Simulation summary

We ran CCSD(T)//ωB97X-D3(BJ) on the ReBr4⁺ + Br + 2e⁻ channel in electron ionization of gaseous ReBr5 (remark: not checked against measurements) and found that its thermochemical threshold energy at 0 K is 9.86 eV.

We ran DFT (r2SCAN) on an O atom (bonded to 4 Zn; 3.09 Å from the defect) at interstitial H (charge -1; as H on metal; nearest metals Zn at 1.6 Å, Ga at 2.6 Å, Zn at 2.7 Å, Zn at 3.0 Å and Ga at 3.0 Å) in amorphous Ga-Zn oxide (Ga:Zn = 1:5) (remark: not checked against measurements; a learned potential made the glass; usually not the lowest form at this charge; includes a lasting rearrangement of the glass; without the cell's charged background, about 0.2 eV higher per unit of positive charge; with the core hole its sign may differ) and found that its initial-state O 1s binding-energy shift (relative to its element's mean in the defect-free film) is -0.04 eV and its initial-state O 1s binding-energy shift (relative to the same atom without the defect) is -0.22 eV.

When Ta at the Cu(111)/bilayer graphene coincidence interface (area per solute 0.66 nm², commensurate at 12:13 surface cells, twist angle of 16.1°, in-plane strains of -1.5% and -1.5% in the graphene) is calculated with rev-vdW-DF2 (remark: the same calculation in r2SCAN missed its lab check; an idealized interface, with no sites tried inside the graphene), the Rice-Wang change in the work of separation per solute atom (negative if embrittling) (solute on the Cu fracture surface) is -0.17 eV.

We ran hybrid DFT (HSE06) on an N vacancy near the interface of Si3N4 on the polar faces of Al0.25Ga0.75N (interface 1, a-Si3N4 on the metal face of Al0.25Ga0.75N(0001), 5.0 Å into the Si3N4, site coordinated by 3 Si) (remark: one site in one model; its rebonding leaves an atom further out short of a bond) and found that its net spin moment (charge state +3) is 0.00 μB and its shortest distance across the vacancy, Si-Si (charge state +3) is 3.10 Å.

We ran hybrid DFT (HSE06) on V_O + H near the interface of amorphous Al2O3 on beta-Ga2O3(-201) (in the amorphous Al2O3, 3.1 Å away from interface 1) (remark: one site in one model; the passivant doesn't stay bonded at the defect) and found that its net spin moment (charge state +2) is 1 μB, its length of the H atom's shortest bond, to O (charge state +2) is 0.982 Å, its intrinsic atomic orbital (IAO) charge of the H atom (charge state +2) is 0.38 e and its largest Hirshfeld spin of one atom, on Al (charge state +2) is 0.33 μB.

We ran ωB97M-V//ωB97X-D3(BJ) on the reactant complex of the gas-phase oxidative addition Ir(hfac)(CO) + HI → IrH(hfac)I(CO) (singlet; hfac: hexafluoroacetylacetonate) (remark: not checked against measurements) and found that its enthalpy at 298 K relative to the separated reactants is -131.3 kJ/mol.

When Cu migration by the vacancy mechanism in RuSi (space group Pm-3m) (on Si's site, paired with a vacancy of Si) is calculated with DFT (r2SCAN) (remark: not checked against measurements; may not be converged with the cell's size), the solute-vacancy binding energy (positive if they attract) is -0.32 eV.

When Cl on O's site next to a vacancy of Zr in monoclinic ZrO2 (space group P21/c) (charge -1, on the O site with 3 Zr at 2.05 to 2.16 Å, atom: O with 1 Cl at 1.67 Å and 2 Zr at 2.17 to 2.36 Å, 1.7 Å from the defect) is calculated with HSE06 ΔSCF on r²SCAN geometries (remark: such values missed their lab check), the core-level O 1s binding-energy shift (relative to the same site in the perfect crystal) is 2.23 eV and the core-level O 1s binding-energy shift (relative to the mean over O's sites in the perfect crystal) is 1.98 eV.

When the gas-phase ligand exchange Hf(N(CH3)2)4 + SiH2I2 → Hf(N(CH3)2)3I + SiH2IN(CH3)2 is calculated with PBE0-D3(BJ)//ωB97X-D3(BJ) (remark: not checked against measurements), the reaction enthalpy at 298 K is -104.2 kJ/mol.

When the aqueous conversion of [Ge(H3SiO4)2(OH)3]⁻ (trigonal bipyramidal, singlet, ligand bound by 2 O, protonated at O ×6) to [GeO(H3SiO4)2(OH)]⁻ (tetrahedral, singlet, ligand bound by 2 O, protonated at O ×6) (balanced by liquid water; ligand, in any protonation state: silicate) is calculated with r²SCAN-D4/SMD//B3LYP-D4 with no outer waters (remark: not checked against measurements), the standard Gibbs energy change at 25 °C is 11.0 kJ/mol.

When the H-loss step CH2CCHCCH2* → CH2CCCCH2* + H* on the ScSi(010) slab (Sc/Si-terminated, bulk cell edges c < a < b) is calculated with harmonic transition-state theory on optB88-vdW//rev-vdW-DF2 (remark: the same calculation in rev-vdW-DF2 missed its lab check on barriers), the log10 of the forward rate constant in s⁻¹ (200 °C) is 0.5, the log10 of the forward rate constant in s⁻¹ (300 °C) is 2.8, the log10 of the forward rate constant in s⁻¹ (400 °C) is 4.4 and the log10 of the backward rate constant in s⁻¹ (300 °C, per site at unit coverages) is 1.7.

We ran DFT (r2SCAN) on a Ga atom (bonded to 5 O; 3.65 Å from the defect) at an O vacancy (charge +2; the missing O was bonded to 3 Ga; nearest metals Ga at 1.4 Å, Ga at 2.0 Å, Ga at 2.3 Å, Ga at 2.7 Å and Ga at 3.3 Å) in amorphous Ga2O3 (remark: such values missed their lab check; a learned potential made the glass) and found that its quadrupole coupling C_Q of ⁷¹Ga is -15.4 MHz and its field-gradient asymmetry η is 0.84.

We ran RPBE on r²SCAN geometries on vacancy-mediated migration of Rh in NiSi (space group #62) (initial Rh substitution on the Si sublattice with an Si vacancy, most stable pair places Rh on a Ni site, setting b < a < c, chemical-potential bounds set by the pure elements or zero vacancy formation energy, no other compounds considered) (remark: the same calculation in r2SCAN missed its lab check; may not be converged with the cell's size; an upper bound; diffusion in real samples may be far faster) and found that its activation energy of diffusion with equilibrium vacancies (Ni-rich) is 1.27 eV and its activation energy of diffusion with equilibrium vacancies (Si-rich) is 2.20 eV.

When a substitutional Na impurity (Na_C) in diamond (C) (charge -1, spin 1, about C2v symmetry, nucleus: C with 3 C at 1.47 Å and 1 Na at 1.93 Å, 3.09 Å from the atom with the most spin, mean of 2 alike) is calculated with hybrid DFT (HSE06), the isotropic ¹³C hyperfine coupling a is 12.6 MHz, the axial ¹³C hyperfine coupling b (A∥ = a + 2b) is 7.50 MHz, the net spin on the atom (in its Voronoi cell) is 0.119 electrons, the net s spin on the atom (in its PAW sphere) is 0.006 electrons and the net p spin on the atom (in its PAW sphere) is 0.079 electrons.

We ran DFT (PBEsol) on the band of the bend of OH bonded to Si (mixed with the Si-O stretch of OH bonded to Si; motion of the slab's own bonds; 5 modes per cell) at the reacting site after the step Hf-O-H* + ZrCl4 → Hf-O-ZrCl3* + HCl (earlier: HfCl4 binds at O-H and loses Cl as HCl, then H2O replaces the grafted group's Cl with OH, releasing HCl (three times)) on OH-terminated α-cristobalite SiO2(101) with 4.9 single Si-OH groups per nm² (A_cell = 1.6 nm²) (remark: not checked against measurements; the product may have lower forms; rough, from few k-points) and found that its infrared intensity (per cell, summed over both in-plane directions) is 690 km/mol.

When a C atom (bonded to H, 2 C and Ir; one of 5 alike) of intact adsorbed (1,3-cyclohexadiene)(methylcyclopentadienyl)iridium on pristine Ir(111) (adsorbate coverage of 0.98 per nm²) is calculated with r²SCAN on r²SCAN+rVV10 geometries (remark: partly dissociated, with a bond stretched by over 18%), the Bader charge of C (ground state) is -0.12 e, the Bader charge of C (with the core hole, counting its charge) is -1.15 e, the adsorbate's gain of Bader electrons with the core hole (which overstates the charge transfer) is 0.88 and the range of the initial-state C 1s shifts over the like atoms (highest less lowest) is 0.63 eV.

When the reaction Rh(acac)(cod)* → Rh(acac)* + cod* on Rh(100) (acac: acetylacetonate, cod: 1,5-cyclooctadiene) is calculated with harmonic transition-state theory on optB88-vdW//rev-vdW-DF2 (remark: the same calculation in rev-vdW-DF2 missed its lab check on barriers; only an estimate, as no saddle converged), the log10 of the forward rate constant in s⁻¹ (200 °C) is -5.5, the log10 of the forward rate constant in s⁻¹ (300 °C) is -2.1, the log10 of the forward rate constant in s⁻¹ (400 °C) is 0.4, the log10 of the backward rate constant in s⁻¹ (300 °C, per site at unit coverages) is -2.9 and the log10 of the reaction probability per collision from the gas (300 °C) is 0.0.

We ran HSE06 ΔSCF on r²SCAN geometries on a Zn atom (neighbours O at 1.96, 2.04, 2.04 and 2.05 Å; nearest metal In at 3.07 Å; 2.5 Å from the defect) at interstitial H (charge +1; as a hydroxyl; nearest metals Zn at 2.5 Å, Zn at 2.5 Å, Zn at 2.6 Å, In at 2.7 Å and In at 3.2 Å) in amorphous indium gallium zinc oxide with an atomic ratio of In:Ga:Zn = 2:1:3 (remark: not checked against measurements; a learned potential made the glass; includes a lasting rearrangement of the glass; without the cell's charged background, about 0.2 eV higher per unit of positive charge) and found that its core-level Zn 2p binding-energy shift (relative to its element's mean in the defect-free film) is 0.62 eV.

When the gas-phase dissociative ionization e⁻ + Hf(NHMe)(NMe2)3 → Hf(NMe2)3⁺ + NHMe + 2 e⁻ is calculated with PBE0-D3(BJ)//ωB97X-D3(BJ) (remark: not checked against measurements), the thermochemical threshold energy at 0 K is 9.39 eV.

We ran ωB97M-V/SMD//B3LYP-D4 on the 2nd intermediate of H3O⁺-mediated acid hydrolysis of the Si–N bond of Si(OH)3–NHSiH3 (cluster model, silicon nitride) in aqueous solution (4 further explicit waters, etchant at 1 mol/L, associative path; at this point: adduct) and found that its Si-N Wiberg bond order (bond to the leaving group) is 0.39, its intrinsic atomic orbital charge on the central Si is 1.86 e and its intrinsic atomic orbital charge on the leaving N is -0.94 e.

When an O atom (neighbours Zn at 1.98 Å (which has 4 O), Zn at 2.00 Å (4 O), In at 2.10 Å (4 O), In at 2.39 Å (6 O)) in non-crystalline In-Zn oxide of metal composition In:Zn = 1:1 (melt-quench model no. 6, without defects) is calculated with HSE06 ΔSCF on r²SCAN geometries (remark: not checked against measurements; a learned potential made the glass), the core-level O 1s binding-energy shift (relative to its element's mean in the defect-free film) is 0.43 eV.

When a vacancy of O next to interstitial H in tetragonal SrTiO3 (space group I4/mcm) (charge +1, Cs but nearly C2v symmetry, local vibrational mode: the 2nd highest of 3, a bend or wag of H across its bonds to Ti and Ti) is calculated with DFT (r2SCAN) (remark: the perfect host has unstable modes in r2SCAN; the H fills the vacancy; may lie within the host's longitudinal optical band), the harmonic wavenumber is 871 cm-1 and the harmonic wavenumber (70-site cell, one k-point) is 858 cm-1.

We ran rev-vdW-DF2 on solid Cd(C6H10NS2)2(py) (C6H10NS2 has SMILES S=C([S-])N1CCCCC1) (molecular crystal, space group P21/c, 4 formula units per primitive cell) (remark: this method missed its lab check on differences between like compounds; this functional's sublimation energies depend on the pseudopotentials) and found that its static sublimation energy (no vibrations) is 204.1 kJ/mol, its sublimation enthalpy at 298 K (estimated as the static energy minus 2RT) is 199.1 kJ/mol, its energy to separate the crystal into unrelaxed molecules is 223.7 kJ/mol and its energy change of a free molecule on relaxing from its shape in the crystal is -19.6 kJ/mol.

When a free-standing 1.8 nm thick (100) film of HfN (space group Fm-3m) (8 atomic layers) is calculated with PBEsol on rescaled r²SCAN geometries, the density of states at the Fermi level is 0.280 states/(eV atom).